Calculated properties

ωB97M-V//r2SCAN+rVV10 gives NF₃ adsorbate on bixbyite In₂O₃(111) bearing 3.4 bridging F per nm² from fluorination (molecularly adsorbed at 0.56 per nm²) (remark: not checked against measurements; at best metastable, as a reacted form is lower in r2SCAN+rVV10) an adsorption energy, negative when adsorption is favourable of -0.41 eV.
r2SCAN-D4/SMD//B3LYP-D4 gives the aqueous cleavage of the Ge-H bond of Ge(SiH3)3-H (a cluster model of SiGe) by OH⁻ with N(CH3)4⁺ (3 further explicit waters, etchant at 1 mol/L, its parts already together, direct path with no adduct) (remark: this method missed its lab check; no saddle was found, so a constrained structure stands in for it) a ΔG(TS1) vs. separated reactants (Ge-O forms, Ge-H breaks, 25 °C) of 120.5 kJ/mol.
rev-vdW-DF2 predicts that solid Cr(C10H10)(CO)3 (C10H10 has SMILES CC1=Cc2ccccc2C1) (molecular crystal, P212121, Z = 4 (primitive cell)) has a calculated density of 1.619 g/cm3, a shortest lattice parameter of 8.543 angstrom, a second largest of the lattice parameters a, b and c of 10.575 angstrom, a longest lattice parameter of 12.086 angstrom and a lowest optical phonon frequency at q = 0 of 35 cm^-1.
HSE06-D3(BJ)//r2SCAN+rVV10 predicts that the reaction Ge2H6(g) → Ge2H5* + H* (dissociative adsorption; Ge2H5 goes to the Sn atom and H to the Ge atom) at neighbouring atoms of two dimers in one row (bare Ge and bare Sn) on bare Ge(001)-2×1 surface (in-plane supercell area 2.56 nm²) (remark: r2SCAN+rVV10 missed its lab check on barriers) has an activation energy from the adsorbed state of 0.75 eV, a transition state energy with respect to the isolated reactants of -0.02 eV, a reverse barrier of 1.55 eV and an overall barrier height, largest energy difference between any state and a later, higher one of 0.75 eV.
optB88-vdW//rev-vdW-DF2 gives the reaction SiH3Cl* → SiH3* + Cl* on Si-terminated MnP-type RhSi(011) (axes b < a < c) precovered with 8.8 Cl per nm² (slab cell with a surface area of 1.58 nm²) (remark: the same calculation in rev-vdW-DF2 missed its lab check on clean surfaces' barriers) an E_TS − E_IS, with the adsorbed reactant as initial state of 1.61 eV, a reverse reaction barrier with respect to separately adsorbed products of 1.65 eV and a TS energy vs. gas-phase reactant of 1.24 eV.
CCSD(T)//ωB97X-D3(BJ) predicts that dissociative ionization of gaseous AlCl₂(OCH₂CF₃) into AlCl(OCH₂CF₃) + Cl⁺ + 2 e⁻ by electron impact (remark: not checked against measurements) has an E_th (thermochemical, 0 K) of 18.01 eV.
rev-vdW-DF2 predicts that atomic O adsorbed on Si/Ti-terminated C54-TiSi2(131) (axes a < b < c) (remark: this method missed its lab check) has a formation energy w.r.t. H₂O(g) + H₂(g) of -1.90 eV.
DFT (r2SCAN) predicts that an O atom (neighbours In at 2.08 Å (which has 5 O), In at 2.08 Å (6 O), Zn at 2.15 Å (5 O), In at 2.50 Å (5 O); 3.76 Å from the defect) at an O vacancy (charge 0; the missing O was bonded to 3 In and 1 Ga; nearest metals In at 1.7 Å, In at 2.3 Å, Ga at 2.5 Å, Ga at 2.8 Å and In at 2.8 Å) in a-In–Ga–Zn–O with cation ratio In:Ga:Zn = 2:3:1 (remark: such values missed their lab check; a learned potential made the glass) has a ¹⁷O quadrupolar coupling constant C_Q of 3.28 MHz and a quadrupole asymmetry parameter η of 0.73.
harmonic transition-state theory on optB88-vdW//rev-vdW-DF2 predicts that Ru(chd)(CO)₃* → Ru(cyclo[CH₂CHCHCHCHCH])(CO)₃* + H* (chd = 1,3-cyclohexadiene) on Ru(10-15) with a preadsorbed CO layer of 5.9 per nm² (1.69 nm² cell, chd: 1,3-cyclohexadiene) (remark: the same calculation in rev-vdW-DF2 missed its lab check on clean surfaces' barriers; the barrier may be far too high, as the path may not begin at the reactant's lowest pose) has a lg(k_fwd/s⁻¹) at 200 °C of -2.2, a lg(k_fwd/s⁻¹) at 300 °C of 0.5 and a lg(k_fwd/s⁻¹) at 400 °C of 2.5.
r2SCAN+rVV10 predicts that the etch step (*O)SiF3 + HF(g) + NH3(g) → *OH + NH3(g) + SiF4(g) (HF breaking the last Si-O back bond, with NH3 as the proton's relay; once the site has reacted with 1 HF) on SiO₂(0001) (α-quartz) with a surface hydroxyl density of 9.7 nm⁻² in the form of geminal silanols (1.44 nm² slab cell) has a zero-point correction to the activation barrier (from an intermediate) of -0.07 eV, a change in zero-point energy from the separated reactants to the transition state of 0.21 eV and a ZPVE correction to ΔE_rxn (separated products relative to separated reactants) of 0.08 eV.
r2SCAN on HSE06 geometries gives Au on Mg's site in MgO in Fm-3m (charge 0, spin 1/2, about D4h symmetry, nucleus: Mg with 6 O at 2.04 to 2.11 Å, 4.24 Å from the atom with the most spin, mean of 4 alike) (remark: the isotropic part lacks core polarization) a ²⁵Mg isotropic hyperfine coupling constant of -3.25 MHz and an axial component b of the ²⁵Mg hyperfine tensor (A_∥ = A_iso + 2b) of -0.48 MHz.
LAK on r2SCAN geometries gives cubic BN (F-43m) containing 1.3×10²¹ cm⁻³ substitutional Be on B sites (1.56% site fraction) (periodically repeated neutral dopants, lattice constants fixed at the undoped r2SCAN values, no SOC) (remark: the same calculation in HSE06 missed its lab check) a rigid-band m*_opt of the dopant-free host at matched hole concentration of 0.695 m_e and an unscreened ħω_p (undoped host, rigid bands, same hole concentration) of 1.62 eV.
HISS predicts that C_O-F complex near the a-HfO₂/a-InGaZnO₄ interface (3.1 Å into the a-InGaZnO₄ from interface 1) (remark: one site in one model; shallow levels aren't counted; includes a wider rearrangement of the stack) has a charge state stable throughout the band gap of amorphous InGaZnO₄ of 5 e.
hybrid DFT (HSE06) predicts that the Sn-vacancy pair (Sn_Ga–V_In) in IGZO (InGaZnO₄) in P2/m (with an ordered cation distribution, In sublattice site surrounded by 6 O at 2.19 Å on average, net spin moment 1 μB when the charge is -1 and 0 μB when it is -2) (remark: the same atoms are lower as another defect; such energies were too low in their lab check) has a photon energy of vertical emission on electron capture at charge -1, if radiative of 0.59 eV and a vertical photoionisation energy for hole release from charge state -1 of 2.43 eV.
DFT (r2SCAN) gives platinum dialuminide (PtAl₂) in Fm-3m (fluorite structure, [100] tension at a constant hydrostatic pressure of 4 GPa, other stress components relaxed, stress and strain relative to the hydrostatic state) a lateral strain in the [010] direction at 1% elongation of -0.4 %, a lateral strain in the [010] direction at 2.5% elongation of -1.0 %, a lateral strain in the [010] direction at 5% elongation of -1.9 % and a lateral strain in the [010] direction at 7.5% elongation of -2.9 %.
rev-vdW-DF2 predicts that Hacac adsorbed on Al-terminated Ni2Al3(10-11) (Hacac: acetylacetone (enol)) has a nearest surface Al distance from adsorbate O of 1.85 angstrom, a nearest surface Al distance from adsorbate C of 2.10 angstrom, a d_max(C-C) within the adsorbate of 1.52 angstrom and a length of the longest C-O bond within the adsorbed species of 1.52 angstrom.
HISS predicts that interstitial H near the interface of GeO2 on Ge(110) (1.8 Å into the amorphous GeO2 from interface 2, bonded to 1 O at charge +1, bonded to 1 O at charge -1) (remark: one site in one model; one charge is only metastable; the H stays a proton, with its electrons on the stack's own atoms; its depth differs with its charge; the same calculation in HSE06 missed its lab check) has a +1/0 trap level above the germanium valence band edge of 1.19 eV and a +1/-1 trap level above the germanium valence band edge of 0.98 eV.
ωB97M-V/SMD//B3LYP-D4 predicts that aqueous-phase B–O bond breaking in the B(OH)F-OSi(OH)₃ borosilicate-glass cluster model by HF and HCl (associative reaction path, 1 M etchant as a preformed complex, 3 added explicit waters) (remark: this method missed its lab check) has a relative Gibbs energy of the pre-reactive complex (25 °C, separated reactants as zero) of 15.0 kJ/mol, a free energy of TS1 (B–F formation with H transfer) relative to the isolated reactants at 25 °C of 28.7 kJ/mol, a relative Gibbs energy of intermediate 1 (adduct, 25 °C, separated reactants = 0) of -2.0 kJ/mol, a G(INT2, adduct) − G(separated reactants) at 25 °C of -5.7 kJ/mol and a G(product complex) − G(separated reactants) at 25 °C of -5.9 kJ/mol.
hybrid DFT (HSE06) gives the As-N pair (As_Si–Nᵢ) in silicon (Si) (net spin moment: 1 μB for charge +1, 0 μB for charge 0) (remark: one charge is never the lowest (negative U); from an extrapolated curve; such values missed their lab check) a ΔE_rel at q = +1, initial geometry q = 0 of 0.32 eV and a dimensionless Huang–Rhys coupling constant S for the defect relaxing in charge state +1 from its charge 0 geometry of 19.
ωB97M-V without VV10//ωB97X-D3(BJ) gives gaseous MgCp(NEt2) (name: (cyclopentadienyl)(diethylamido)magnesium) a magnitude of the dipole moment of 0.50 D.
harmonic transition-state theory on rev-vdW-DF2 gives the reaction Si3H8* → SiH3SiH2SiH2* + H* on Si-terminated IrSi(011) (axes b < a < c) precovered with 2.5 CH2CHCH2 per nm² (1.57 nm² cell) (remark: this method missed its lab check on clean surfaces' barriers; it may split as it lands; the saddle has no imaginary mode on a rigid slab; the layer rearranges into a higher form than its reference, and a lower one may exist; the saddle is mainly another motion than the bond's breaking) a lg(k_fwd/s⁻¹) at 200 °C of 7.4, a lg(k_fwd/s⁻¹) at 300 °C of 8.3 and a lg(k_fwd/s⁻¹) at 400 °C of 8.9.
ωB97M-V/SMD//B3LYP-D4 gives the aqueous cleavage of the Si-N bond of Si(NHSiH₃)₃-NH₂ (a cluster model of silicon nitride) by the HO₂⁻ anion with its O-O bond intact (3 additional explicit water molecules, 1 M etchant, associative mechanism) (remark: this method missed its lab check) a relative electronic energy of TS1 (Si–O bond forming, separated reactants = 0) of -29.3 kJ/mol, an electronic energy change from the separated reactants to the first intermediate (adduct) of -53.2 kJ/mol, an electronic energy of TS2 (H transfer) relative to the separated reactants of -27.2 kJ/mol and an electronic energy ΔE of the third TS (rupture of the Si–N bond) measured from the isolated reactants of -50.1 kJ/mol.
HSE06 ΔSCF on r2SCAN+rVV10 geometries gives a surface Hf atom (bonded to 3 O and 4 F, and to O of the adsorbate; 2.2 Å below the adsorbate-free surface's top heavy atom) beside intact adsorbed O3 on fluorinated monoclinic HfO₂(-111) surface (18.3 F/nm²) (adsorbed at a surface density of 0.76 × 10¹⁴ per cm²) (remark: its lab check passed, but had no case like this; the surface is metastable, as it has a lower form; less sure for a transition metal in a compound) a Hf 4f7/2 relative binding energy (substrate line set to zero) of 1.13 eV.
HSE06 + transition-state theory with r2SCAN prefactors predicts that a substitutional chlorine impurity (Cl_O) in amorphous In-Ga-Zn-O of composition In:Ga:Zn = 1:2:1 (site-averaged value) (remark: a learned potential made the glass; not checked against measurements; a lower hop is often missed; one hop doesn't show how mobile it is) has a log10 of the Cl jump frequency per second via the lowest-barrier path, q = +1, at 100 °C of -16.4, a log10 of the Cl jump frequency per second via the lowest-barrier path, q = +1, at 250 °C of -8.1 and a log10 of the Cl jump frequency per second via the lowest-barrier path, q = +1, at 400 °C of -3.5.